## trigonal SrMgIrO6(11-20) surface in P312, #149, d_slab = 5.2 Å
r²SCAN results
average nearest-neighbour interatomic distance: 1.923 angstrom
extent of the slab's atomic coordinates along the surface normal: 6.279 angstrom
shortest interatomic distance: 1.714 angstrom

## tetragonal PuSbTe(1 0 0) surface in P4/nmm, #129, d_slab = 6.4 Å
r²SCAN results
work function: 4.24 eV

## trigonal InGa2TeSe2 in P3m1, #156, phosphorus at the tellurium position (P_Te) (site 2 of 2), 1 in every 8 substituted
r2SCAN+D3(BJ) results
a-axis length: 3.951 angstrom
c lattice constant: 24.54 angstrom
average bond length at the dopant site (3 nearest neighbors): 2.324 angstrom
lattice volume change on a per-atom basis: -1.669 %

## tetragonal VRh in P4/mmm, #123, ruthenium at the vanadium position (Ru_V), 1 in every 16 substituted
TM results
remark: doubtful: it includes the strain energy of another functional's geometry
energy of substitution: 0.17 eV

## tetragonal TiCrCo2 in P4/mmm, #123, neutral antisite chromium on the titanium sublattice (Cr_Ti), periodic cell with 32 atoms
PBEsol+DMFT results
long-time d-shell moment in the paramagnet (maximum over sites): 3.074 μB
maximum equal-time d-shell moment: 3.434 μB

## monoclinic Nb2PtSi2 in C2/m, #12
HSE12s results
remark: doubtful: the average over energy may be far from the value at the Fermi level itself, and can even change the other way
average DOS within approximately ±0.4 eV of the Fermi level: 0.277 states/eV per atom

## HfFe6Sn6 in P6/mmm
r²SCAN results
remark: not the ground state
average DOS within approximately ±0.4 eV of the Fermi level: 0.434 states/eV per atom
spin polarization P close to the Fermi level: -25.87 %
largest on-site spin moment: 2.714 μB

## tetragonal Mg2NbIn in P4/mmm, #123, neutral antisite magnesium on the indium sublattice (Mg_In), relative to the pure elements, supercell of 32 atoms
GGA-PBEsol results
defect formation enthalpy ΔHf: 0.79 eV

## orthorhombic In3BiTe4 in Pmmn, #59, zinc at the indium position (Zn_In) (site 2 of 2), 1 in every 12 substituted
HSE results
average DOS within approximately ±0.4 eV of the Fermi level: 0.373 states/eV per atom

## Sc5Cu4Al in P4/mmm, (101) surface, 12.6 Å film
r²SCAN results
work function: 3.60 eV

## tetragonal Sc4PdIn3(1 1 0) surface in P4/mmm, #123, d_slab = 7.0 Å
r²SCAN results
average nearest-neighbour interatomic distance: 2.972 angstrom
extent of the slab's atomic coordinates along the surface normal: 4.824 angstrom
shortest interatomic distance: 2.631 angstrom

## cubic MnRhCoSi in F-43m, #216
GGA-PBEsol results
remark: without LO-TO splitting
highest optical phonon frequency at Γ: 287 cm^-1